DFT results

rock-salt MgO with 4 Be for Mg in 16 formula units, one quasi-random cell, (111) film at 0% biaxial strain, space group P1
functional: r2SCAN+rVV10
remark: not checked against measurements; for one orientation of the dopants
average bond length at the Be sites: 1.593 Å
smallest nearest-neighbor distance around Be: 1.548 Å
effective CN of Be atoms: 2.9
maximum displacement of beryllium atoms from their ideal sites: 0.95 Å
average bond length at the Mg sites: 2.079 Å
smallest nearest-neighbor distance around Mg: 1.969 Å